DFT results

Compound; Space group; Theory; low-frequency dielectric constant
monoclinic Sr2Ca3P4; P21/c, monoclinic; r2SCAN; 18.2
ScNbO4; C2/c; r2SCAN; 28.5